Formula & System & Theory & Remark & Principal ¹³⁹La hyperfine coupling of smallest magnitude [MHz] & Lanthanum-139 principal hyperfine constant A_2 (second largest in magnitude) [MHz] & Largest-magnitude principal value of the HFC tensor A(¹³⁹La) [MHz] \\
\hline
hexagonal La2O3 & iron replacing lanthanum, charge +3, spin 2, about C1 symmetry, nucleus: La with 7 O at 2.32 to 2.79 Å, 3.44 Å from the atom with the most spin & HSE & hardly checked against measurements for such a metal; this charge is never the stable one; a lower, rearranged state exists; the isotropic part lacks core polarization & 8.90 & 9.38 & 14.5 \\